Calculated properties

compound  space group  system  method  remark  result
VCoSi  R-3m  (11-20) surface, 7.5 Å film  r2SCAN+rVV10  doubtful  magnetic moment per atom 0.33 μB per atom
orthorhombic PdTiSi  Pnma  Nb_Ti, 1 out of 8  r2SCAN  -  energy of substitution 0.46 eV
hexagonal ReTaSi (101̄0) surface  P6̄2m  5.9-Å-thick slab  HSE06  -  DOS within ~0.2 eV of EF 0.540 states/eV per atom
Mg2SeTe  P3m1  (11-20) surface, 11.0 Å film  PBEsol  -  surface energy 0.36 J/m2
tetragonal Au₂Zr₃Hf  P4mm  -  SevenNet-l3i5 (machine-learned potential)  -  formation enthalpy -0.42 eV per atom
HfVSe4  P21/m  sheet, 1 layer  rVV10  -  formation enthalpy -0.82 eV per atom
TiVO4  P21/m  -  PBEsol+SOC  -  largest atomic spin magnetic moment 0.902 μB; maximum on-site orbital magnetic moment (absolute value) 0.020 μB
PdCo₂Fe₂  -  (101) thin film, thickness: approx. 11 Å, indexing: ordered cell, substitution: Pt for outermost Co  LDA  -  largest atomic spin magnetic moment 3.032 μB
orthorhombic Ga₅Ni₂La  Immm  -  r2SCAN  -  bulk modulus B 100 GPa
rhombohedral Ni₄Ti₃  R3̄  -  WC  -  DOS within ~0.4 eV of EF 0.895 states/eV per atom
Ba3SiS3O2  Cmm2  -  r2SCAN  -  formation enthalpy -2.42 eV per atom
tetragonal Cu₂Nb  I4/mmm  -  HSE06  doubtful: it includes the strain energy of another functional's geometry  formation enthalpy 0.12 eV per atom